Calculations on ZnRa₂SO₆ (space group Fm3̄m, #225) with PBEsol yield a volume of 12.6 Å³ per atom. With r2SCAN, we obtain for InScSe₂ (space group R3̄m, #166) a volume of 25.5 Å³ per atom.